Relaxed structures from a DFT study of SiCl3I adsorbed on Ni/Si-terminated NiSi(010) (axes b < a < c)

They can include metastable forms and reference structures, such as a clean host or a free molecule. Learned potentials proposed many of the starting structures, and made any amorphous part.

A slab (Cl3INi40Si41), relaxed in rev-vdW-DF2 with the first 32 atoms held:
85
Lattice="11.2008 0 0 -5.6004 10.3126 0 0 0 25" pbc="T T F"
Ni 1.742 0.04 6
Ni 7.342 0.04 6
Si -0.473 0.931 6
Si 5.128 0.931 6
Ni 1.058 2.618 6
Ni 6.659 2.618 6
Si 3.273 3.509 6
Si 8.873 3.509 6
Ni 1.742 5.196 6
Ni 7.343 5.196 6
Si -0.473 6.087 6
Si 5.128 6.087 6
Ni 1.058 7.774 6
Ni 6.659 7.774 6
Si -2.328 8.666 6
Si 3.273 8.666 6
Si 2.328 1.647 7.682
Si 7.928 1.647 7.682
Ni -1.058 2.538 7.682
Ni 4.542 2.538 7.682
Si 0.473 4.225 7.682
Si 6.073 4.225 7.682
Ni -1.742 5.117 7.682
Ni 3.858 5.117 7.682
Si -3.273 6.803 7.682
Si 2.328 6.803 7.682
Ni -1.058 7.695 7.682
Ni 4.542 7.695 7.682
Si 0.473 9.382 7.682
Si 6.073 9.382 7.682
Ni -1.742 10.273 7.682
Ni 3.858 10.273 7.682
Si 5.147 0.942 9.339
Si 3.262 3.512 9.345
Si 8.859 3.521 9.344
Si -0.457 6.091 9.341
Si 5.137 6.109 9.348
Ni 1.064 7.787 9.349
Si -2.349 8.673 9.344
Ni 1.738 0.046 9.373
Ni 7.354 0.046 9.356
Si -0.462 0.924 9.357
Ni 1.053 2.629 9.355
Ni 6.659 2.631 9.354
Ni 1.746 5.206 9.352
Ni 7.341 5.215 9.368
Ni 6.655 7.791 9.353
Si 3.279 8.669 9.361
Si 7.944 1.634 11.043
Si 2.335 1.655 11.037
Ni -1.071 2.548 11.004
Ni 4.521 2.545 11.027
Si 0.457 4.232 11.033
Si 6.066 4.206 11.031
Ni -1.733 5.136 11.017
Ni 3.868 5.127 10.999
Si 2.319 6.8 11.046
Ni -1.074 7.7 10.985
Si 0.469 9.373 11.03
Ni -1.72 10.295 11.002
Ni 3.885 10.269 11.046
Si -3.289 6.824 11.078
Ni 4.528 7.694 11.064
Si 6.087 9.334 11.083
Ni 1.762 0.083 12.575
Ni 7.328 0.07 12.583
Si -0.386 0.944 12.641
Ni 6.667 2.646 12.58
Ni 1.063 2.673 12.574
Ni 1.726 5.232 12.585
Ni 7.347 5.209 12.568
Si 5.219 6.033 12.631
Ni 1.026 7.806 12.587
Si -2.343 8.669 12.63
Si 5.205 0.913 12.657
Si 3.201 3.509 12.672
Si 8.808 3.478 12.662
Si -0.418 6.064 12.669
Ni 6.702 7.81 12.739
Si 3.153 8.635 12.677
I 5.931 8.184 15.38
Cl 2.472 0.869 15.75
Cl -1.672 8.229 16.262
Si -3.382 9.309 16.531
Cl -3.808 9.446 18.523

A slab (Cl3INi40Si41), relaxed in rev-vdW-DF2 with the first 32 atoms held:
85
Lattice="11.2008 0 0 -5.6004 10.3126 0 0 0 25" pbc="T T F"
Ni 1.742 0.04 6
Ni 7.342 0.04 6
Si -0.473 0.931 6
Si 5.128 0.931 6
Ni 1.058 2.618 6
Ni 6.659 2.618 6
Si 3.273 3.509 6
Si 8.873 3.509 6
Ni 1.742 5.196 6
Ni 7.343 5.196 6
Si -0.473 6.087 6
Si 5.128 6.087 6
Ni 1.058 7.774 6
Ni 6.659 7.774 6
Si -2.328 8.666 6
Si 3.273 8.666 6
Si 2.328 1.647 7.682
Si 7.928 1.647 7.682
Ni -1.058 2.538 7.682
Ni 4.542 2.538 7.682
Si 0.473 4.225 7.682
Si 6.073 4.225 7.682
Ni -1.742 5.117 7.682
Ni 3.858 5.117 7.682
Si -3.273 6.803 7.682
Si 2.328 6.803 7.682
Ni -1.058 7.695 7.682
Ni 4.542 7.695 7.682
Si 0.473 9.382 7.682
Si 6.073 9.382 7.682
Ni -1.742 10.273 7.682
Ni 3.858 10.273 7.682
Si -0.458 0.943 9.347
Si 5.141 0.94 9.345
Si 8.858 3.507 9.339
Ni 7.34 5.205 9.344
Si -0.441 6.094 9.335
Si -2.347 8.678 9.334
Ni 7.354 0.047 9.35
Ni 1.742 0.05 9.355
Ni 1.065 2.642 9.376
Ni 6.658 2.63 9.358
Si 3.273 3.529 9.355
Ni 1.753 5.207 9.352
Si 5.126 6.095 9.361
Ni 1.069 7.785 9.371
Ni 6.649 7.787 9.357
Si 3.271 8.658 9.36
Si 2.328 1.618 11.039
Si 7.947 1.647 11.037
Ni 4.531 2.55 11.023
Ni -1.066 2.553 11.016
Si 6.095 4.217 11.048
Ni -1.733 5.125 10.962
Si -3.261 6.803 11.024
Ni -1.074 7.713 10.98
Si 0.466 9.391 11.03
Si 6.059 9.367 11.045
Ni -1.718 10.282 11.02
Ni 3.872 10.278 11.013
Si 0.47 4.262 11.075
Ni 3.886 5.126 11.071
Si 2.307 6.749 11.083
Ni 4.514 7.688 11.062
Ni 1.738 0.059 12.585
Ni 7.332 0.084 12.582
Ni 1.035 2.638 12.566
Ni 6.683 2.651 12.584
Si 3.134 3.488 12.585
Ni 7.397 5.229 12.584
Ni 1.015 7.808 12.571
Ni 6.697 7.814 12.584
Si 3.161 8.668 12.648
Si -0.407 0.893 12.663
Si 5.205 0.925 12.664
Si 8.828 3.479 12.679
Ni 1.659 5.24 12.747
Si -0.52 6.097 12.655
Si 5.277 6.071 12.655
Si -2.375 8.644 12.667
I 2.257 6.115 15.248
Cl 4.347 3.14 15.964
Cl 1.046 2.743 16.203
Si 2.598 4.02 16.562
Cl 2.694 4.457 18.555

A slab (Cl3INi40Si41), relaxed in rev-vdW-DF2 with the first 32 atoms held:
85
Lattice="11.2008 0 0 -5.6004 10.3126 0 0 0 25" pbc="T T F"
Ni 1.742 0.04 6
Ni 7.342 0.04 6
Si -0.473 0.931 6
Si 5.128 0.931 6
Ni 1.058 2.618 6
Ni 6.659 2.618 6
Si 3.273 3.509 6
Si 8.873 3.509 6
Ni 1.742 5.196 6
Ni 7.343 5.196 6
Si -0.473 6.087 6
Si 5.128 6.087 6
Ni 1.058 7.774 6
Ni 6.659 7.774 6
Si -2.328 8.666 6
Si 3.273 8.666 6
Si 2.328 1.647 7.682
Si 7.928 1.647 7.682
Ni -1.058 2.538 7.682
Ni 4.542 2.538 7.682
Si 0.473 4.225 7.682
Si 6.073 4.225 7.682
Ni -1.742 5.117 7.682
Ni 3.858 5.117 7.682
Si -3.273 6.803 7.682
Si 2.328 6.803 7.682
Ni -1.058 7.695 7.682
Ni 4.542 7.695 7.682
Si 0.473 9.382 7.682
Si 6.073 9.382 7.682
Ni -1.742 10.273 7.682
Ni 3.858 10.273 7.682
Si -0.454 0.942 9.341
Si 3.259 3.521 9.345
Si 8.864 3.513 9.346
Si -0.464 6.109 9.349
Si 5.144 6.09 9.34
Ni 6.664 7.787 9.347
Si 3.251 8.673 9.342
Ni 1.753 0.046 9.356
Ni 7.338 0.046 9.374
Si 5.14 0.929 9.355
Ni 1.059 2.632 9.353
Ni 6.656 2.629 9.36
Ni 1.742 5.216 9.367
Ni 7.346 5.205 9.353
Ni 1.054 7.79 9.353
Si -2.323 8.666 9.362
Si 2.339 1.638 11.043
Si 7.942 1.652 11.039
Ni -1.075 2.546 11.025
Ni 4.526 2.55 11.013
Si 0.47 4.206 11.033
Si 6.055 4.235 11.034
Ni -1.733 5.127 11.001
Ni 3.868 5.137 11.018
Si -3.286 6.798 11.047
Ni 4.53 7.7 10.979
Si 6.067 9.376 11.028
Ni -1.718 10.273 11.036
Ni 3.88 10.29 11.003
Si 2.319 6.829 11.076
Ni -1.078 7.692 11.071
Si 0.492 9.321 11.083
Ni 1.723 0.074 12.581
Ni 7.372 0.071 12.575
Si 5.237 0.932 12.609
Ni 1.063 2.647 12.585
Ni 6.666 2.673 12.568
Ni 1.75 5.216 12.573
Ni 7.323 5.232 12.586
Si -0.375 6.035 12.623
Ni 6.625 7.811 12.588
Si -0.404 0.912 12.665
Si 3.201 3.481 12.667
Si 8.803 3.51 12.67
Si 5.178 6.07 12.674
Ni 1.114 7.807 12.737
Si -2.447 8.648 12.668
Si 3.28 8.66 12.658
I 0.565 7.841 15.474
Cl 8.011 0.721 15.752
Cl 4.715 0.856 16.255
Si 0.803 10.058 16.558
Cl 1.095 9.803 18.563

A slab (Cl3INi40Si41), relaxed in rev-vdW-DF2 with the first 32 atoms held:
85
Lattice="11.2008 0 0 -5.6004 10.3126 0 0 0 25" pbc="T T F"
Ni 1.742 0.04 6
Ni 7.342 0.04 6
Si -0.473 0.931 6
Si 5.128 0.931 6
Ni 1.058 2.618 6
Ni 6.659 2.618 6
Si 3.273 3.509 6
Si 8.873 3.509 6
Ni 1.742 5.196 6
Ni 7.343 5.196 6
Si -0.473 6.087 6
Si 5.128 6.087 6
Ni 1.058 7.774 6
Ni 6.659 7.774 6
Si -2.328 8.666 6
Si 3.273 8.666 6
Si 2.328 1.647 7.682
Si 7.928 1.647 7.682
Ni -1.058 2.538 7.682
Ni 4.542 2.538 7.682
Si 0.473 4.225 7.682
Si 6.073 4.225 7.682
Ni -1.742 5.117 7.682
Ni 3.858 5.117 7.682
Si -3.273 6.803 7.682
Si 2.328 6.803 7.682
Ni -1.058 7.695 7.682
Ni 4.542 7.695 7.682
Si 0.473 9.382 7.682
Si 6.073 9.382 7.682
Ni -1.742 10.273 7.682
Ni 3.858 10.273 7.682
Si -0.459 0.94 9.345
Si 5.143 0.943 9.347
Si 3.257 3.507 9.339
Ni 1.739 5.205 9.344
Si 5.159 6.094 9.335
Si 3.254 8.678 9.334
Ni 1.753 0.047 9.35
Ni 7.343 0.05 9.355
Ni 1.057 2.63 9.358
Ni 6.665 2.642 9.376
Si 8.873 3.529 9.355
Ni 7.353 5.207 9.352
Si -0.475 6.095 9.36
Ni 1.048 7.787 9.357
Ni 6.669 7.786 9.37
Si -2.33 8.658 9.36
Si 2.346 1.647 11.038
Si 7.928 1.618 11.039
Ni -1.07 2.55 11.023
Ni 4.534 2.553 11.017
Si 0.494 4.217 11.048
Ni 3.867 5.125 10.962
Si 2.339 6.803 11.024
Ni 4.526 7.713 10.98
Si 0.458 9.367 11.045
Si 6.067 9.391 11.03
Ni -1.729 10.278 11.013
Ni 3.882 10.282 11.021
Si 6.07 4.262 11.075
Ni -1.715 5.127 11.07
Si -3.294 6.75 11.083
Ni -1.086 7.689 11.061
Ni 1.732 0.084 12.582
Ni 7.338 0.059 12.585
Ni 6.635 2.638 12.567
Ni 1.082 2.652 12.584
Si 8.734 3.488 12.585
Ni 1.796 5.229 12.584
Ni 1.096 7.814 12.584
Ni 6.616 7.808 12.572
Si -2.439 8.668 12.648
Si -0.395 0.925 12.664
Si 5.193 0.893 12.663
Si 3.227 3.479 12.678
Ni 7.259 5.24 12.746
Si -0.324 6.071 12.655
Si 5.08 6.097 12.654
Si 3.225 8.644 12.667
I 7.857 6.115 15.249
Cl -1.318 3.098 15.976
Cl 6.574 2.766 16.182
Si 8.147 4.011 16.56
Cl 8.23 4.441 18.555

A slab (Cl3INi40Si41), relaxed in rev-vdW-DF2 with the first 32 atoms held:
85
Lattice="11.2008 0 0 -5.6004 10.3126 0 0 0 25" pbc="T T F"
Ni 1.742 0.04 6
Ni 7.342 0.04 6
Si -0.473 0.931 6
Si 5.128 0.931 6
Ni 1.058 2.618 6
Ni 6.659 2.618 6
Si 3.273 3.509 6
Si 8.873 3.509 6
Ni 1.742 5.196 6
Ni 7.343 5.196 6
Si -0.473 6.087 6
Si 5.128 6.087 6
Ni 1.058 7.774 6
Ni 6.659 7.774 6
Si -2.328 8.666 6
Si 3.273 8.666 6
Si 2.328 1.647 7.682
Si 7.928 1.647 7.682
Ni -1.058 2.538 7.682
Ni 4.542 2.538 7.682
Si 0.473 4.225 7.682
Si 6.073 4.225 7.682
Ni -1.742 5.117 7.682
Ni 3.858 5.117 7.682
Si -3.273 6.803 7.682
Si 2.328 6.803 7.682
Ni -1.058 7.695 7.682
Ni 4.542 7.695 7.682
Si 0.473 9.382 7.682
Si 6.073 9.382 7.682
Ni -1.742 10.273 7.682
Ni 3.858 10.273 7.682
Si -0.454 0.931 9.339
Ni 1.064 2.63 9.347
Si 8.847 3.516 9.338
Si -0.451 6.101 9.335
Si -2.336 8.673 9.348
Si 3.26 8.677 9.346
Ni 1.746 0.048 9.359
Ni 7.34 0.06 9.374
Si 5.132 0.952 9.355
Ni 6.653 2.632 9.353
Si 3.277 3.514 9.36
Ni 1.755 5.205 9.357
Ni 7.337 5.203 9.371
Si 5.137 6.081 9.356
Ni 1.06 7.789 9.353
Ni 6.652 7.785 9.351
Ni -1.067 2.545 10.967
Si 0.462 4.226 11.024
Ni -1.724 5.14 10.987
Si -3.27 6.811 11.035
Si 2.342 6.792 11.044
Ni -1.081 7.7 11.025
Ni 4.529 7.697 11.008
Si 0.474 9.35 11.036
Si 6.053 9.38 11.036
Ni -1.728 10.286 11.025
Ni 3.867 10.29 11.016
Si 2.309 1.64 11.051
Si 7.93 1.684 11.078
Ni 4.518 2.545 11.069
Si 6.092 4.173 11.08
Ni 3.887 5.115 11.054
Ni 1.717 0.07 12.582
Ni 7.367 0.057 12.565
Si 5.269 0.91 12.581
Ni 1.007 2.654 12.585
Ni 1.708 5.236 12.583
Ni 7.376 5.227 12.574
Si 5.228 6.093 12.647
Ni 1.065 7.798 12.586
Ni 6.663 7.82 12.585
Si -0.427 0.904 12.673
Ni 6.736 2.665 12.747
Si 3.127 3.494 12.658
Si 8.912 3.518 12.656
Si -0.42 6.071 12.668
Si 3.211 8.623 12.67
Si -2.41 8.655 12.666
I 6.136 3.522 15.252
Cl 4.06 0.536 15.963
Cl 7.362 0.163 16.219
Si 5.8 1.429 16.568
Cl 5.689 1.87 18.559
